{"formula": "cubic K4Br3Cl", "sg": "No. 229", "xc": "r²SCAN+D4", "hole mass (harmonic mean over directions) [m_e]": 1.093, "shear modulus (Hill average) [GPa]": 11.22, "Young's modulus (Hill average) [GPa]": 28.44, "elastic constant C11 [GPa]": 48.59, "elastic constant C12 [GPa]": 6.35}
{"formula": "CaPb2Ti3O9", "sg": "P4mm", "xc": "optB88-vdW", "hole mass (harmonic mean over directions) [m_e]": 0.697}
{"formula": "triclinic InYGeSiO7", "sg": "No. 1", "case": "(001) in-plane biaxial strain of -1%", "xc": "DFT (PBEsol)", "remark": "doubtful", "hole mass (harmonic mean over directions) [m_e]": 1.853}
{"formula": "h-BN", "xc": "LDA (VWN)", "remark": "doubtful", "hole mass (harmonic mean over directions) [m_e]": 0.907}